According to HSE06 on r2SCAN geometries, a Ga atom (bonded to 4 O; 3.97 Å from the defect) at interstitial H (charge +1; as a hydroxyl; nearest metals Ga at 2.5 Å, Ga at 2.5 Å, Ga at 2.7 Å, Ga at 2.7 Å and Ga at 2.8 Å) in a-InGaZnO (In:Ga:Zn = 1:4:1) (remark: such values missed their lab check; a learned potential made the glass) has a ⁷¹Ga NMR quadrupolar coupling parameter C_Q of 15.1 MHz.
At the RPBE//rev-vdW-DF2 level, CHCCHCHCHO on Mo(110) (remark: the same calculation in rev-vdW-DF2 missed its lab check) shows an adsorption energy E_ads (negative = bound) of -4.40 eV and a formation energy relative to CH4(g), H2O(g) and H2(g) of 5.10 eV.
At the optB88-vdW//rev-vdW-DF2 level, the reaction Hacac* → acac* + H* on Si-terminated MnP-type RhSi(011) (axes b < a < c) (Hacac: acetylacetone (enol), acac: acetylacetonate) (remark: not checked against measurements) shows a ΔE_r (each adsorbed species calculated separately) of -0.46 eV.
According to transition-state theory on rev-vdW-DF2//r2SCAN+rVV10, 2,2,6,6-tetramethyl-3,5-heptanedione (enol) adsorbed on clean Ru(0001) surface (lateral cell area 1.57 nm², under 10 Pa of gas) (remark: this method missed its lab check on desorption) has a log10 of the equilibrium site occupancy (fraction of sites) by the intact molecule at 250 °C, neglecting reactions of 0.0.
At the detailed balance with unit sticking on r2SCAN+rVV10//rev-vdW-DF2 level, the cyclo[CH(CH2CH3)CH2CH2CH2CH2] ring on Ni-terminated Ni2Si(100), δ phase, axes ordered b < a < c (remark: the same calculation in rev-vdW-DF2 missed its lab check on binding energies) shows a base-10 logarithm of the desorption rate constant in s⁻¹ at 200 °C of 6.0, a base-10 logarithm of the desorption rate constant in s⁻¹ at 300 °C of 7.9 and a base-10 logarithm of the desorption rate constant in s⁻¹ at 400 °C of 9.2.
According to r2SCAN+rVV10, Cl on S's site in 2H-MoS2 (P63/mmc) (remark: this charge state isn't settled) has a Q_Bader(Cl), q = -1 of -0.58 e.
At the ωB97M-V//r2SCAN+rVV10 level, the reaction O-[C6H11]* + Ru(EtCp)2 → O-Ru(EtCp)* + [C6H11]EtCp (Ru(EtCp)2 = bis(ethylcyclopentadienyl)ruthenium) at a full inhibitor layer of 3-hexyne (bound by hexyne + H* → C6H11*; 2.5 per nm²), less one molecule per cell, on amorphous HfO2 surface with an OH density of 6.7 nm⁻² (simulation cell cross-section 1.19 nm²) (remark: not checked against measurements; one patch of a glass that a learned potential made) shows a ΔE_TS (vs. separated reactants) of 2.75 eV, a reaction energy with the products still adsorbed, referenced to the separated reactants of 1.67 eV and a ΔE, separated reactants → separated products of 2.89 eV.
According to RPBE//rev-vdW-DF2, BC on Rh(111) (remark: the same calculation in rev-vdW-DF2 missed its lab check) has a formation energy relative to BH3(g), CH4(g) and H2(g) of 1.01 eV.
At the RPBE on r2SCAN+rVV10 geometries level, single Rh atom on unsupported graphene with one V_C point defect (remark: the same calculation in r2SCAN+rVV10 missed its lab check) shows a maximum binding energy over all sites, relative to the free atom (positive = bound) of 7.42 eV, a penetration transition-state energy vs. free atom of -3.56 eV, an energy at the most stable site relative to an adatom on the pristine sheet of -6.52 eV and a transition-state energy of through-layer migration, adatom on the pristine layer as reference of -2.66 eV.
At the rev-vdW-DF2//r2SCAN+rVV10 level, the reaction HCl(g) → HCl(surface, split or whole) on Si0.5Ge0.5(100)-(2×1), each dimer atom carrying one H, after 2.4 HCl per nm² have adsorbed (1.23 nm^2 surface supercell) (remark: r2SCAN+rVV10 missed its lab check on metals; a rebuilt layer, which a real surface needn't reach; one random arrangement of the alloy) shows a mean energy change of the reaction on going from zero to this coverage of -0.81 eV and a mean ΔE_rxn from 1.6 nm⁻² up to this coverage of -0.63 eV.
According to r2SCAN+rVV10, W(NtBu)2(NMe2)2 adsorbed on Si(111), with one CH3 on each top Si atom (molecular adsorbate, areal density 0.65 nm⁻²) has a net QTAIM charge of the adsorbate of 0.00 e and a ΔE_vac on adsorption of -0.09 eV.
At the transition-state theory on r2SCAN+rVV10 level, the reaction O-H* + TiCl4 → O-TiCl3* + HCl at a full inhibitor layer of butanethiol (bound by BuSH + OH* → C4H9S* + H2O; 2.7 per nm²), less one molecule per cell, on amorphous TiO2 surface with an OH density of 4.1 nm⁻² (lateral cell area 1.46 nm², under 10 Pa of gas) (remark: not checked against measurements; a higher saddle may lie on the way; an unconfirmed saddle; one patch of a glass that a learned potential made; with estimated vibrations) shows a lg(r_net / s⁻¹) per site, competing pathways excluded, T = 150 °C of 1.7, a lg(r_net / s⁻¹) per site, competing pathways excluded, T = 250 °C of 3.8 and a lg(r_net / s⁻¹) per site, competing pathways excluded, T = 350 °C of 4.1.